In2MoO6 [P321] by r²SCAN → density 6.37 g/cm3, decomposition energy (negative if stable) 53 meV per atom, cohesive energy 4.97 eV per atom